Calculated properties

| crystal | symmetry | theory | remark | electronic density of states near the Fermi level (within about 0.2 eV) [states/eV per atom] | average v$_{F}$ [10⁵ m/s] |
|---|---|---|---|---|---|
| AgCu$_{2}$Al | P4/mmm, tetragonal | LDA | doubtful: it relaxed to a cell whose proportions differ from the given one's by over 8% | 0.289 | 10.83 |